{"compound": "Ba3 Cr2 Mn4 O18 Sr3", "space_group": "P321, no. 150", "method": "r²SCAN", "mean surface energy of the equilibrium shape [J/m²]": 0.77, "share of the equilibrium shape on its main form of face [%]": 64, "flatness of the equilibrium shape": 1, "elongation of the equilibrium shape": 1.88, "sphericity of the equilibrium shape": 0.89, "formation energy of a 5 nm particle [eV per atom]": -2.508}
{"compound": "Rh5IrAs3", "space_group": "I-4m2", "method": "r²SCAN", "bulk modulus [GPa]": 218}
{"compound": "C1 N1 Zr2", "space_group": "Fd-3m, no. 227", "method": "r²SCAN", "net magnetic moment [μB/atom]": 0.00}
{"compound": "Cu1 Ga1 La2 O6", "space_group": "P2_1/c, no. 14", "method": "r²SCAN", "formation energy [eV/atom]": -2.61}
{"compound": "Ti6Ru2C5", "space_group": "R-3m", "system": "(0001) surface, slab: large", "method": "r²SCAN", "adsorption energy of F by r2SCAN [eV]": -1.41}
{"compound": "As1 K3 S11 Sm4 Sr5", "space_group": "Pmma, no. 51", "method": "HSE", "remark": "4f levels left out", "calculated least direct gap [eV]": 1.85, "calculated band gap with spin-orbit coupling [eV]": 1.80}
{"compound": "L11 PtCu", "space_group": "R-3m, no. 166", "method": "r²SCAN", "formation energy [eV/atom]": -0.19}
{"compound": "As2 Ba1 Pb2(0001)", "space_group": "R-3m, no. 166", "method": "r²SCAN+rVV10", "surface energy [J/m2]": 0.25}